First-principles data

Within r2SCAN with half a core hole, an O atom (neighbours Ga at 1.87 Å (which has 4 O), Ga at 2.04 Å (4 O), In at 2.16 Å (4 O); 1.81 Å from the defect) at an O vacancy (charge +2; the missing O was bonded to 3 In and 1 Ga; nearest metals Ga at 2.1 Å, In at 2.3 Å, In at 2.6 Å, In at 2.6 Å and Ga at 3.3 Å) in low-density a-InGaZnO4 model with ρ = 5.53 g·cm⁻³ (1 eV broadening, energies calibrated against the measured ZnO peak) (remark: such values missed their lab check; a learned potential made the glass; includes a lasting rearrangement of the glass) is found to have an O K-edge XANES onset energy at σ = 0.25 Mb of 531.94 eV, a centroid energy of the O K-edge absorption spectrum between 528 and 548 eV of 538.47 eV, an O K-edge XAS peak position (1st of 3 peaks) of 533.5 eV, an E_peak (O K-edge XAS, 2nd of 3 peaks) of 537.8 eV and an O K-edge absorption peak energy (3rd of 3 peaks) of 542.8 eV.